Simulation summary

cubic Pt2BeGe (Fm-3m) was studied in DFT (r2SCAN), where its atomic volume equals 14 Å3/atom.
A sheet of HgPSeS2 was studied in DFT (PBE), where its CBM depth below vacuum equals 4.1 eV.
Within PBE+D3(BJ), tetragonal NaSb2NbO6 (P4mm) (external pressure of 1 GPa) is found to have an atomic volume of 14 Å3/atom.
trigonal GaAlBAs3 (P3m1) was studied in PET-MAD-S 1.6 (machine-learned potential), where its C44 equals 45.61 GPa.